Q: What does B2GP-PLYP-D3(BJ)//ωB97X-D3(BJ) give for the gas-phase dissociative electron attachment e⁻ + AlCl2(iPr-amd) → AlCl2⁻ + iPr-amd (iPr-amd: N,N'-diisopropylacetamidinato) (remark: not checked against measurements)?
A: The thermodynamic threshold energy at 0 K is 3.34 eV.